Computed values

Pb$_{3}$SSe$_{2}$ [#12]; evGW0@r2SCAN; calculated band-gap energy: 0.7 eV
AgHg2GaSe4 [Ama2]; MS0 (remark: doubtful: it includes the strain energy of another functional's geometry); enthalpy of formation: -0.3 eV atom⁻¹
phenacite-type Zn$_{2}$GeO$_{4}$, Cu-for-Zn substitution (site 1 of 2), site fraction 1/12; DFT-HSE06 (remark: doubtful: it includes the strain energy of another functional's geometry); substitutional energy: 2.3 eV
CaPtSb [Pnma], Bi substituting for Sb, 1 in 8; HSEsol; electronic DOS in a window of about ±0.4 eV centered on the Fermi energy: 0.312 states/eV per atom